DFT results

We ran DFT (PBEsol) on a neutral native Hf interstitial in monoclinic Ti2ZrHfSi8 (Cm) (relative to the pure elements, supercell of 24 atoms) (remark: doubtful: a label or description may not fit the structure that was computed) and found that its defect formation energy is 4.2 eV. When a neutral Rb vacancy in vacancy-ordered double perovskite Rb2PtCl6 (Fm-3m) (36-atom cell, from the pure elements) is calculated with DFT (PBE), the defect formation energy is 5.3 eV. We ran DFT (PBEsol) on neutral antisite Ga on the In sublattice (site 2 of 4) in a sheet of Ga2In4Se5S (relative to the pure elements, supercell of 36 atoms) and found that its defect formation energy is -0.2 eV. When the neutral Ca vacancy (next to 6 Te) in cubic Ca4Te3Se (Pm-3m) (relative to the pure elements, supercell of 32 atoms) is calculated with DFT (PBEsol), the defect formation energy is 5.4 eV. We ran rev-vdW-DF2 on the neutral Sb vacancy (next to 6 Se) in rhombohedral GeSb2Se2Te2 (R3m) (relative to the pure elements, supercell of 28 atoms) and found that its defect formation energy is 1.1 eV. We ran PET-OMat-S+D3(BJ) (machine-learned potential) on a neutral W vacancy (next to 6 S) in W2Mo2S5Se3 (P3m1) (36-atom cell, from the pure elements) and found that its defect formation energy is 5.7 eV. When a neutral native Ti interstitial in orthorhombic Ti3HfO8 (C222) (relative to the pure elements, supercell of 36 atoms) is calculated with optB88-vdW (remark: doubtful: it includes the strain energy of another functional's geometry), the defect formation energy is -0.6 eV. We ran PET-OMat-S (machine-learned potential) on the neutral Ta vacancy in D022 tantalum trialuminide (I4/mmm) (36-site supercell, μ_Ta at the Ta-rich limit) and found that its defect formation energy is 1.9 eV. When the neutral Sn vacancy in monoclinic SnTiS4 (P2/m) (relative to the pure elements, supercell of 24 atoms) is calculated with SevenNet-l3i5 (machine-learned potential) (remark: doubtful: it includes the strain energy of another functional's geometry), the defect formation energy is 2.8 eV. We ran SevenNet-0 (machine-learned potential) on the neutral In vacancy (site 5 of 5) in monoclinic In5P2As3 (Cm) (relative to the pure elements, supercell of 30 atoms) and found that its defect formation energy is 2.8 eV. When the neutral N vacancy in hexagonal MoZrN2 (P-6m2) (relative to the pure elements, supercell of 36 atoms) is calculated with DFT (PBE) (remark: doubtful: it includes the strain energy of another functional's geometry), the defect formation energy is 3.1 eV. We ran DFT (PBE) on a neutral S vacancy (site 1 of 6) in HgCdS2 (Cm) (36-atom cell, from the pure elements) and found that its defect formation energy is 1.7 eV. We ran r2SCAN meta-GGA on neutral antisite Rh on the Ge sublattice in B31 rhodium germanide (32-site supercell, μ_Ge at the Ge-rich limit) and found that its defect formation energy is 3.9 eV. When the neutral Y vacancy in AlB2-type yttrium diboride (24-site supercell, μ_Y at the Y-rich limit) is calculated with DFT (PBE), the defect formation energy is 4.6 eV. We ran DFT (PBE) on the neutral N vacancy (next to 4 Hf and 2 Zr) in triclinic ZrHfN2 (P-1) (relative to the pure elements, supercell of 32 atoms) (remark: doubtful) and found that its defect formation energy is 3.0 eV. We ran DFT (PBE) on the neutral Ti vacancy in hexagonal Ti2BSn (P6_3/mmc) (relative to the pure elements, supercell of 32 atoms) (remark: doubtful: it includes the strain energy of another functional's geometry) and found that its defect formation energy is 5.2 eV. We ran PET-OMat-S (machine-learned potential) on neutral antisite Si on the Ge sublattice (site 11 of 11) in triclinic Ge11Si (P1) (24-site supercell, μ_Si at the Si-rich limit) and found that its defect formation energy is 0.1 eV. We ran DFT (PBE) on a neutral Si vacancy in willemite-II Si3N4 (I-43d) (28-atom cell, N-rich) (remark: doubtful) and found that its defect formation energy is 7.8 eV. When the neutral Li interstitial in tetragonal GaInCdSe4 (I-4) (relative to the pure elements, supercell of 35 atoms) is calculated with r2SCAN meta-GGA, the defect formation energy is -0.8 eV. We ran SevenNet-l3i5+D3(BJ) (machine-learned potential) on a neutral native O interstitial in rhombohedral Ag5O6I (R-3c) (relative to the pure elements, supercell of 24 atoms) and found that its defect formation energy is 1.3 eV. When the neutral Na vacancy (next to 3 Cl and 3 I) in trigonal Na3Cl2I (P-3m1) (relative to the pure elements, supercell of 24 atoms) is calculated with DFT (PBE), the defect formation energy is 3.2 eV. We ran DFT (PBEsol) on the neutral P vacancy in cubic Fe4LaP12 (Im-3) (relative to the pure elements, supercell of 34 atoms) and found that its defect formation energy is 3.4 eV. We ran DFT-LDA on the neutral Ge vacancy (site 2 of 6) in trigonal Ge3C (P3m1) (32-site supercell, μ_Ge at the Ge-rich limit) (remark: doubtful: it includes the strain energy of another functional's geometry) and found that its defect formation energy is 0.6 eV. We ran PET-OMat-S (machine-learned potential) on a neutral Mo-on-Ta antisite (site 1 of 2) in TaMoN2 (P3m1) (32-atom cell, from the pure elements) and found that its defect formation energy is 0.7 eV. We ran DFT (PBEsol) on the neutral C interstitial in face-centered cubic gold (relative to the pure elements, supercell of 27 atoms) (remark: doubtful) and found that its defect formation energy is 4.2 eV. We ran SevenNet-0+D3(BJ) (machine-learned potential) on a neutral Te-on-Se antisite (next to 1 Bi and 2 Sb) in Bi2Sb2Se3Te3 (P1) (30-atom cell, from the pure elements) and found that its defect formation energy is 0.2 eV. When a neutral In vacancy in InAl3As4 (R3m) (32-atom cell, from the pure elements) is calculated with PET-OMat-S+D3(BJ) (machine-learned potential), the defect formation energy is 2.8 eV. When the neutral Sn vacancy in tetragonal tin monoxide (32-site supercell, μ_O at the O-rich limit) is calculated with SevenNet-l3i5 (machine-learned potential) (remark: doubtful: it includes the strain energy of another functional's geometry), the defect formation energy is -1.1 eV. When the neutral N vacancy (site 3 of 6) in monoclinic Al5InN6 (Cm) (relative to the pure elements, supercell of 36 atoms) is calculated with PET-OMat-S (machine-learned potential), the defect formation energy is 4.6 eV. When the neutral H interstitial in trigonal NbTaN (P3m1) (relative to the pure elements, supercell of 27 atoms) is calculated with r2SCAN meta-GGA (remark: doubtful: it includes the strain energy of another functional's geometry), the defect formation energy is 0.3 eV. We ran MACE-MPA-0 (machine-learned potential) on the neutral Au vacancy in rhombohedral AuPd (R-3m) (32-site supercell, μ_Pd at the Pd-rich limit) and found that its defect formation energy is 0.9 eV. When the neutral Cu interstitial in tetragonal thorium oxysulfide (P4/nmm) (relative to the pure elements, supercell of 24 atoms) is calculated with DFT-LDA (remark: doubtful: it includes the strain energy of another functional's geometry), the defect formation energy is 1.3 eV.